With r²SCAN+D3(BJ), we obtain for AuSnBi [C2] (remark: doubtful: it includes the strain energy of another functional's geometry) a ΔEf of 0.03 eV/atom.